Simulation summary

PET-OMat-S (machine-learned potential) predicts that NiFe₂ in Cmme, no. 67 has an E_form of 0.01 eV/atom.
PET-OMat-S (machine-learned potential) predicts that a neutral silicon-site vacancy (V_Si) (site 2 of 2) in Ge₅Si in R3, no. 146 (24-atom simulation cell, Si-rich chemical potentials) has a formation energy of 2.39 eV.
PBE gives a sheet of Fe2AsCl (remark: doubtful) an E_vac − EF of 5.23 eV.
r2SCAN predicts that Ba4Mg2In2Si3Ge in Fmm2 has a calculated band gap of 0.00 eV.
r2SCAN gives a neutral lanthanum-site vacancy (V_La) (site 2 of 2) in bixbyite lanthanum oxide (40-atom host supercell) a net spin magnetization integrated over the cell of 3 μB and a maximum atom-resolved spin moment of 0.174 μB.
PBEsol predicts that a (112̄0)-oriented surface of MoTiC₂ in R3̄m, no. 166 (thickness t = 7.6 Å) has a N(E) within ~0.2 eV of EF of 0.563 states/eV per atom.
PBEsol predicts that Ti₂GeO₆ in C2, no. 5 has a ⟨ε∞⟩ of 3.429 and a static refractive index n(0) averaged over directions of 1.852.
PBE gives the (0001) surface of In2S3 in R-3c (5.9 Å film) an E_vac − E_CBM of 4.48 eV.